{"compound": "monoclinic hafnium(IV) oxide", "system": "Mg-W pair (Mg_{Hf}–W_{Hf}), charge -2, spin 1, about C1 symmetry, nucleus: W with 7 O at 1.96 to 2.22 Å, part of the defect and with the most spin", "method": "DD-PBE0 on HSE06 geometries", "remark": "transition-metal guests' couplings missed their lab check; the orbital term is left out, and may be large; the isotropic part lacks core polarization", "anisotropic ¹⁸³W hyperfine coupling constant b (A∥ = a + 2b) [MHz]": 10.4}